Simulation summary

r2SCAN run on low-density a-InGaZnO4 (ρ = 5.53 g/cm³), Zn atom (bonded to 4 O; to 5 O without the defect; 2.33 Å from the defect) at an O vacancy holding two H (charge +2; as one H on metal and a hydroxyl; the missing O was bonded to 2 In and 2 Zn; nearest metals In at 1.9 Å, In at 2.1 Å, Zn at 2.4 Å, Zn at 3.1 Å and Ga at 3.6 Å) (remark: not checked against measurements; a learned potential made the glass; without the cell's charged background, about 0.2 eV higher per unit of positive charge; with the core hole its sign may differ) finished: initial-state Zn 1s binding energy relative to the average for zinc in the defect-free film = 0.32 eV, initial-state Zn 1s core-level shift (CLS) from the same atom's binding energy in the pristine structure = 0.58 eV